Calculated properties

Cu (fcc) sigma-9 (221)[1-10] symmetric tilt boundary containing Ga, lowest-energy site, one solute atom per 0.77 nm² | r2SCAN | shortest Ga–Cu interatomic distance involving the solute 2.39 Å | Bader charge of the Ga solute 0.23 e | V_Voronoi of the Ga solute 12.1 Å^3